We ran rev-vdW-DF2//r2SCAN+rVV10 on the reaction H2S(g) → SH* + H* (dissociative adsorption) at facing atoms of two dimer rows (bare Si and bare Si) on clean Si(001) 2×1 (2.36 nm² cell) (remark: not checked against measurements) and found that its energy of adsorption before reaction, with negative values for bound states is -0.92 eV.

When the reaction O-WF5* + MeOH → O-WF4(OMe)* + HF (co-reactant's ligand exchange; following O-H* + WF6 → O-WF5* + HF; the grafted W is bonded to one O of the surface) on SiO₂(101) (α-cristobalite, 4.9 single silanols/nm²) (1.63 nm² cell) is calculated with transition-state theory on r2SCAN+rVV10 (remark: this method missed its lab check on barriers), the log10(k/s⁻¹) from the adsorbed state at 300 °C is 3.8 and the log10(k/s⁻¹) from the adsorbed state at 400 °C is 4.7.

We ran r²SCAN on an O dangling bond (backed by one Si) with added H near the interface of SiO2 on 3C-SiC(001) (3.6 Å into the amorphous SiO2 from interface 1) (remark: one site in one model; its depth differs with its charge; a lower structure may be missing; the same calculation in HSE06 missed its lab check) and found that its binding energy (positive if bound) relative to interstitial H 4.9 Å into the amorphous SiO2 (Fermi level at mid-gap of 3C-SiC) is 3.94 eV and its binding energy (positive if bound) relative to interstitial H 4.9 Å into the amorphous SiO2 (Fermi level at the CBM of 3C-SiC) is 3.94 eV.

We ran RPBE on BP [F-43m] (in tension along [111], other stresses relaxed) (remark: not checked against measurements) and found that its engineering strain at the peak of the tensile stress–strain curve is 15 %.

We ran RPBE//r2SCAN+rVV10 on the removal of one surface atom as GaF3(g) on hydroxylated β-Ga₂O₃(010) (5.8 terminal and 5.8 bridging OH/nm²) after adsorption of 5.8 HF/nm² (1.37 nm² cell) (remark: not checked against measurements; an upper bound; the starting surface has a lower form) and found that its ΔE_removal at the most favorable site found, with any ligands drawn from the surface is 2.54 eV.

We ran r2SCAN+rVV10 on the reaction Ta-N-H* + AlMe3 → Ta-N-AlMe2* + CH4 (next cycle's ligand exchange; following N-H* + TaCl5 → N-TaCl4* + HCl and then N-TaCl4* + NH3 → N-TaCl3(NH2)* + HCl and then N-TaCl3(NH2)* + NH3 → N-TaCl2(NH2)2* + HCl and then N-TaCl2(NH2)2* + NH3 → N-TaCl(NH2)3* + HCl and then N-TaCl(NH2)3* + NH3 → N-Ta(NH2)4* + HCl; the grafted Ta is bonded to one NH of the surface) on β-Si3N4(0001) with 6.0 NH2 and 6.0 NH per nm² (1.50 nm² cell) (remark: not checked against measurements) and found that its energy change on reactant adsorption (adsorbed minus separated) is -1.74 eV, its E(separated products) − E(separated reactants) is -2.32 eV, its reaction energy ΔE at the best site sampled, with reactants and products at infinite separation is -2.44 eV, its reaction energy ΔE_r before product desorption, referenced to the separated reactants is -2.43 eV and its energy cost of releasing the product molecule from the surface into the gas phase is 0.10 eV.

When an Ir_In center in ordered In₀.₇₅Al₀.₂₅As [P-43m, no. 215] (an ordered alloy) is calculated with r2SCAN+rVV10, the QTAIM charge of the Ir atom with the defect in the +2 charge state is -0.20 e and the QTAIM charge of the Ir atom with the defect in the +1 charge state is -0.20 e.

We ran r2SCAN+rVV10 on the reaction InMe3 → InMe2* + Me* (dissociative adsorption) on rutile-TiO₂(110), adsorbate-free (1.15 nm² cell) (remark: sensitive to the slab's thickness) and found that its ZPE correction to the activation barrier, relative to the adsorbed state is -0.02 eV, its ZPE correction to the transition state energy, referenced to the separated reactants is -0.01 eV, its ΔZPE_ads before reaction is 0.02 eV and its zero-point correction to ΔE_rxn, from the separated reactants to the product is -0.01 eV.

We ran r²SCAN on a Ga atom (neighbours O at 1.88, 1.89, 1.90, 2.04 and 2.09 Å; nearest metal In at 3.13 Å; 2.39 Å from the defect) at interstitial H (charge +1; as a hydroxyl; nearest metals Zn at 2.3 Å, Ga at 2.4 Å, In at 2.6 Å, Ga at 3.0 Å and In at 3.0 Å) in amorphous In-Ga-Zn oxide (In:Ga:Zn = 3:2:1) (remark: such values missed their lab check; a learned potential made the glass) and found that its ⁷¹Ga quadrupole coupling C_Q (eQV_zz/h) is 18.0 MHz and its quadrupolar asymmetry is 0.61.

We ran GGA-PBEsol on the band of the C-C stretch of CH3 bonded to C (mixed with the bend of OH bonded to two Al; twist of CH2 bonded to C and Ru; the higher in wavenumber of 2 such; one mode per cell) at the reacting site after the step Ru(dmbd)(CO)3 → Ru(dmbd)(CO)2* + CO (dmbd = 2,3-dimethylbutadiene) on (0001)-oriented α-Al₂O₃ with a hydroxylated surface (15.3 bridging OH sites/nm²) (1.4 nm² cell) (remark: the product may have lower forms) and found that its average bond length for the stretching mode is 1.497 Å.

When the reaction MoHCp(CO)3* → MoH(CO)3* + (Cp)* on Mo(110) precovered with 9.1 NH per nm² (1.75 nm² cell) is calculated with RPBE//rev-vdW-DF2 (remark: the layer has a lower arrangement that the search missed; the barrier may be far too high, as the path may not begin at the reactant's lowest pose; only an estimate, as no saddle converged), the E_a,app (from the gas-phase reactant) is 1.82 eV.

When an Al atom (bonded to 2 C and Cl, and to N of the surface) of intact adsorbed AlMe2Cl on AlN(10-10) with one NH₂ adsorbed at each top-layer Al site and one H at each top-layer N site (coverage 1.08 per nm²) is calculated with r2SCAN+rVV10, the shortest Al–C bond length is 1.95 Å, the max. Al-C bond distance is 1.97 Å, the d(Al–Cl) is 2.22 Å, the adsorbate–surface Al–N bond length is 1.97 Å and the height relative to the topmost heavy atom of the surface before adsorption is 1.7 Å.

We ran LAK on r2SCAN geometries on an O atom (bonded to 1 In, 1 Ga and 1 Zn; to 1 In, 1 Ga and 2 Zn without the defect; 1.95 Å from the defect) at interstitial H (charge +1; as a hydroxyl; nearest metals Ga at 2.4 Å, Zn at 2.5 Å, In at 2.9 Å, Zn at 3.0 Å and Ga at 3.3 Å) in a-InGaZnO₄ cooled at a rate of 3 × 10¹² K/s (remark: such values missed their lab check; a learned potential made the glass; the sign means little, as η is near 1) and found that its ¹⁷O quadrupole coupling C_Q (eQV_zz/h) is 2.54 MHz.

We ran HSE06 on r2SCAN geometries on an O atom (bonded to 3 In; 3.61 Å from the defect) at an O vacancy (charge 0; the missing O was bonded to 3 In and 1 Ga; nearest metals In at 1.8 Å, In at 2.0 Å, Ga at 2.1 Å, In at 2.7 Å and Ga at 3.7 Å) in amorphous indium gallium oxide with an atomic In:Ga ratio of 3:1 (remark: such values missed their lab check; a learned potential made the glass; it may ionize in a larger cell; the sign means little, as η is near 1) and found that its ¹⁷O quadrupole coupling C_Q (eQV_zz/h) is -2.82 MHz.

When a C atom (in C6MoO6; bonded to O and Mo, and to 3 Ta of the surface; one of 4 alike) of reacted Mo(CO)6 (split into C5MoO5 (on Ta) and CO (on Ta)) on bare θ-TaN(0001), ending in Ta (coverage 1.12 per nm²) is calculated with RPBE ΔSCF on r2SCAN+rVV10 geometries (remark: not checked against measurements; the surface is metastable, as it has a lower form; other products may be lower), the C 1s core-level shift (work function of the adsorbate-free surface added) with respect to C bound to O and Mo in gaseous molybdenum hexacarbonyl is -3.66 eV.

When a Zr atom (in C7H12NOZr; bonded to O, N and 5 C, and to 3 O of the surface) of the adsorbed product of the step O-Zr(C5H5)(NMe2)2* + H2O → O-Zr(C5H5)(NMe2)(OH)* + HNMe2 (earlier: ZrCp(NMe2)3 binds at O-H and loses NMe2 as HNMe2) on (0001) face of hexagonal-phase La₂O₃ after hydroxylation, with OH at an areal density of 10.0 nm⁻² (coverage 0.83 per nm²) is calculated with r2SCAN on r2SCAN+rVV10 geometries (remark: one of several forms of this termination; the surface is metastable, as it has a lower form; the product may have lower forms), the Zr Bader charge (ground state) is 2.51 e.

We ran GGA-PBEsol on a single W adatom on the Al_0.75Sn_0.25 top layer of Al(111) (remark: not checked against measurements; a lower route may have been missed; the adatom is metastable, as it's lower once it enters or rearranges the surface; it may sink or react before it hops; the adatom is partly embedded, or the surface buckles under it; the added element's arrangement is assumed) and found that its hopping barrier along the easiest diffusion direction is 1.424 eV and its E_a for exchange with a surface atom is 0.424 eV.

We ran harmonic transition-state theory on RPBE//rev-vdW-DF2 on TiI₄* dissociation to TiI₃* and I* on CH₃-precovered (8.8 nm⁻²), Si-terminated C54-TiSi₂(111) (1.36 nm² cell) (remark: the surface itself rearranges; the layer rearranges into a higher form than its reference, and a lower one may exist; may include a further rebuilding of the surface; may be too fast, as any rise to the separated fragments isn't counted; the reactant is unbound in this method, so this means little) and found that its log10 of the forward rate coefficient in s⁻¹ at 200 °C is -11.5, its log10 of the forward rate coefficient in s⁻¹ at 300 °C is -7.4 and its log10 of the forward rate coefficient in s⁻¹ at 400 °C is -4.5.

We ran RPBE//rev-vdW-DF2 on MoBr₄* → MoBr₃* + Br* on Si-terminated Mo₃Si(110) with 8.9 Si/nm² preadsorbed (1.35 nm² cell) (remark: the saddle has no imaginary mode on a rigid slab) and found that its E_a,app (from the gas-phase reactant) is -0.79 eV.

We ran PBEsol on r2SCAN geometries on interstitial Ga (Gaᵢ) diffusion in Nb₄N₃ [I4/mmm, no. 139] (remark: not checked against measurements) and found that its E_m in the (001) plane is 3.82 eV, its E_m (3D), upper bound is 5.03 eV and its formation energy of the highest transition state for Ga migration, referenced to bulk Ga is 7.38 eV.

We ran RPBE on W migration along the Σ5 (210)[001] symmetric tilt grain boundary in fcc Ir (remark: the same calculation in r2SCAN missed its lab check) and found that its sum of migration energy along [001] and any defect formation energy is 2.79 eV, its sum of migration energy along [1-20] and any defect formation energy is 3.00 eV, its activation energy in the easiest direction minus the bulk value is -1.79 eV and its Q_gb − Q_v + E_seg (minimum over directions, E_seg < 0 for segregation) is -1.89 eV.

When the etch reaction BaF2(s) + H(Me2amd)(g) → BaF(Me2amd)(g) + HF(g) (Me2amd = N,N'-dimethylacetamidinate) of BaF₂(s) [Fm-3m] is calculated with rev-vdW-DF2//r2SCAN+rVV10 (remark: only r2SCAN+rVV10 has a lab check's verdict), the overall reaction energy per atom removed is 4.33 eV.

When an O atom (bonded to 3 In and 1 Ga; 3.11 Å from the defect) at an O vacancy (charge +2; the missing O was bonded to 2 In and 1 Ga; nearest metals Ga at 2.0 Å, In at 2.3 Å, In at 2.5 Å, Ga at 2.7 Å and In at 3.0 Å) in amorphous indium gallium oxide with an atomic In:Ga ratio of 2:1 is calculated with LAK on r2SCAN geometries (remark: such values missed their lab check; a learned potential made the glass), the ¹⁷O quadrupole coupling C_Q (eQV_zz/h) is 2.39 MHz.

We ran r2SCAN on HSE06 geometries on a substitutional Mg impurity at the Si site neighboring a substitutional vanadium impurity at the Si site in 4H-SiC (4H polytype, charge -2, spin 1/2, on the quasi-cubic site of Si and the quasi-cubic site of Si, about C1 symmetry, nucleus: Si with 4 C at 1.81 to 1.91 Å, 3.1 Å from the atom with the most spin) (remark: the isotropic part lacks core polarization) and found that its ²⁹Si isotropic hf coupling (A_xx + A_yy + A_zz)/3 is -32.0 MHz and its b(²⁹Si) (A∥ = a + 2b) is -1.43 MHz.

We ran B2GP-PLYP-D3(BJ)//ωB97X-D3(BJ) on the gas-phase dissociation LaPhCl2 → LaPhCl + Cl (remark: not checked against measurements) and found that its BDE(0 K) is 5.33 eV.

When a Sc_Hf-Zr_Hf pair in o-HfO₂ [Pca2₁, no. 29] (charge 0, spin 1/2, about C1 symmetry, nucleus: O with 3 Hf at 2.02 to 2.21 Å, 2.59 Å from the atom with the most spin) is calculated with r2SCAN on HSE06 geometries (remark: the electron may be partly the host's own; in a test radical the isotropic part was over 25% off the all-electron value), the ¹⁷O A_iso is -17.3 MHz and the anisotropic ¹⁷O hyperfine coupling constant b (A∥ = a + 2b) is -16.9 MHz.

We ran LAK on r2SCAN geometries on an In atom (bonded to 6 O; 3.30 Å from the defect) at an O vacancy with one H 2.9 Å away (charge -1; as H on metal; the missing O was bonded to 2 In, 1 Ga and 1 Zn; the metals nearest to the vacant site are Ga at 1.4 Å, In at 2.0 Å, In at 2.2 Å, Zn at 2.4 Å and Ga at 3.2 Å) in amorphous In-Ga-Zn oxide (In:Ga:Zn = 3:1:1) (remark: such values missed their lab check, which had only other elements; a learned potential made the glass; the structure isn't a minimum in HSE06; it may ionize in a larger cell; metals trap two of the electrons, and in HSE06 such forms are almost never as stable as charge +1) and found that its C_Q (e²qQ/h) of ¹¹⁵In is -187 MHz.

When the dissociation of adsorbed CH₃CH₂I to adsorbed CH₂CH₂I and H on Ru(0001) with 2.5 preadsorbed acetylacetonate ligands per nm² (1.59 nm² cell, acac: acetylacetonate) is calculated with RPBE//rev-vdW-DF2 (remark: an adsorbed state may be short-lived; the barrier may be too high, as the path starts above the reactants' lowest state), the reverse E_a relative to isolated adsorbed products is 1.05 eV.

We ran r²SCAN on a Zn atom (bonded to 4 O; to 5 O without the defect; 2.28 Å from the defect) at an O vacancy holding one H (charge -1; as H on metal; the missing O was bonded to 1 Ga and 3 Zn; nearest metals Ga at 1.7 Å, Zn at 1.8 Å, Zn at 2.3 Å, Zn at 2.6 Å and Zn at 3.1 Å) in amorphous gallium zinc oxide with an atomic Ga:Zn ratio of 1:5 (remark: such values missed their lab check; a learned potential made the glass; it may ionize in a larger cell; metals trap two of the electrons, and in HSE06 such forms are almost never as stable as charge +1) and found that its electric quadrupole interaction constant C_Q(⁶⁷Zn) is 22.7 MHz and its quadrupolar asymmetry is 0.45.

We ran r²SCAN on an O atom (bonded to 2 Ga and 2 Zn; to 2 Ga and 1 Zn without the defect; 2.91 Å from the defect) at an O vacancy holding two H (charge +2; as one H on metal and a hydroxyl; the missing O was bonded to 2 Ga and 1 Zn; nearest metals Ga at 1.5 Å, Zn at 2.4 Å, Ga at 2.5 Å, Zn at 3.1 Å and Zn at 3.3 Å) in amorphous Ga-Zn oxide (Ga:Zn = 1:1) (remark: such values missed their lab check; a learned potential made the glass) and found that its ¹⁷O quadrupole coupling C_Q (eQV_zz/h) is -2.88 MHz and its quadrupolar asymmetry is 0.84.

We ran r2SCAN on HSE06 geometries on a W_Hf-Oᵢ pair in ordered Hf₀.₅Zr₀.₅O₂ [Pc, no. 7] (polar orthorhombic phase, Hf and Zr in alternate (001) planes, charge -1, spin 1/2, about C1 symmetry) and found that its total net spin on hafnium atoms is 0.02 electrons, its total net spin on oxygen atoms is 0.20 electrons, its total net spin on tungsten atoms is 0.74 electrons and its total net spin on zirconium atoms is 0.04 electrons.

When one N2 molecule in amorphous TiSi2O6 (at one cell's bottleneck, in a ring of 2 Ti, 4 Si and 6 O atoms, centred 2.24 Å from the nearest atom of the undisturbed glass, closest contact N to O 2.55 Å) is calculated with PBE0-D3(BJ) on r2SCAN+rVV10 geometries (remark: not checked against measurements; a learned potential made the glass; bonds of the glass change), the permeation barrier (highest point on the lowest-barrier path through the glass, relative to the free gas) is 1.17 eV and the migration barrier from the lowest-energy site to the highest saddle point on the most favorable path through the glass is 1.46 eV.